Within a search for hops corrected in HSE06 (with a learned potential, which alone relaxed some or all structures), MgNi2F6 (P-31m) (ion: F, by: vacancy, directions: 3) (remark: here with no correction for the supercell's size) is found to have a HSE06 hybrid-functional 3D percolation barrier for fluorine vacancy hopping of 1.102 eV.
Within a search for hops corrected in HSE06 (with a learned potential, which alone relaxed some or all structures), CaF4Rb2 (I4/mmm) is found to have a HSE06 hybrid-functional 3D percolation barrier for fluorine vacancy hopping of 0.722 eV.